Calculated properties

Compound & Symmetry & System & Theory & Remark & Calculated smallest direct gap [eV] \\
\hline
Cd3Hg2S4Te & Imm2 & - & WC & doubtful: the gap is so narrow that the bands may be crossed or inverted & 0.051 \\
GaAu$_{2}$AsSe$_{4}$ & #82 & - & hybrid DFT (HSE06) & - & 1.365 \\
Pb$_{2}$ZrBaO$_{6}$ & #99 & - & SOGGA11-X & - & 4.544 \\
GeC & #194 & - & hybrid DFT (HSE06) & - & 1.165 \\
YBaBS$_{4}$ & #12 & in the BaBiBS$_{4}$ lattice & DFT-PBEsol & - & 1.561 \\
C$_{24}$H$_{16}$F$_{4}$I$_{2}$N$_{2}$ & #2 & +2.4% uniaxial deformation along [010] & RS-DDH & - & 5.356 \\
Pb$_{5}$Te$_{2}$I$_{6}$ & #12 & - & r²SCAN+rVV10 & - & 1.609 \\
ZrAl$_{2}$PbO$_{6}$ & #155 & - & PBE0@PBE & - & 5.111 \\